* β-gallium sesquioxide, Li replacing Ga neighboring Fe replacing Ga, charge -1, spin 2, on the Ga site with 4 O at a mean 1.84 Å and the Ga site with 6 O at a mean 2.00 Å, about C1 symmetry, nucleus: Fe with 6 O at 1.70 to 2.12 Å, part of the defect and with the most spin: r²SCAN on HSE06 geometries (remark: transition-metal guests' couplings missed their lab check; the orbital term is left out, and may be large) ⁵⁷Fe isotropic HFC constant -15.2 MHz, anisotropic ⁵⁷Fe hyperfine coupling constant b (A∥ = a + 2b) -4.43 MHz